Computed values

Compound; Space group; Case; Functional; Isotropic hyperfine parameter A_iso of ¹⁴N [MHz]; ¹⁴N dipolar HFCC A_dip (A∥ = A_iso + 2A_dip) [MHz]; C_Q(¹⁴N) [MHz]; Voronoi spin population of the atom [electrons]
β-Si3N4; P63/m; Mg on Si's site next to a vacancy of N, charge -2, spin 1/2, on the N site with 3 Si at a mean 1.73 Å, about Cs symmetry, nucleus: N with 3 Si at 1.72 to 1.78 Å, 4.5 Å from the atom with the most spin; PBEsol on HSE06 geometries; 35.0; 3.67; -2.06; 0.083